Simulation summary

With r2SCAN, we obtain for Sr₅Ge₂N₆ in C2/c a magnetization M of 0.00 μ_B/atom.
With r2SCAN+U, we obtain for Y₂₄Cu₇TiO₄₈ in P1 a volumetric mass density of 5.45 g cm⁻³ and an energy above the convex hull of competing phases of 50 meV per atom.